Computed values

DFT (r2SCAN) predicts that intermetallic Tb$_4$Co$_3$Ga$_{16}$ (P4/mmm, #123) has a mean Bader charge on terbium atoms of 1.39 e, a mean Bader charge on cobalt atoms of -0.54 e and a mean Bader charge on gallium atoms of -0.25 e.
DFT (r2SCAN) predicts that nickel indium phosphide (Ni$_7$InP$_2$) (I4/mmm, #139) has an imaginary part of the interband dielectric function at 3 eV of 9.2 and an imaginary part of the interband dielectric function at 5 eV of 5.5.
DFT (r2SCAN) gives intermetallic NbNi$_2$Pd$_3$ (Cmmm, #65) a CIELAB lightness L* of 83, an a* coordinate in CIELAB color space of -3, a yellowness (b*) of -2 and a CIE 1976 a,b chroma of 3.
DFT (r2SCAN) predicts that hafnium zirconium boride (HfZrB$_3$) (Cmcm, #63) has a reflectance (λ = 450 nm) of 48 %, a reflectance (λ = 550 nm) of 47 %, a reflectance (λ = 633 nm) of 48 % and a reflectance (λ = 650 nm) of 48 %.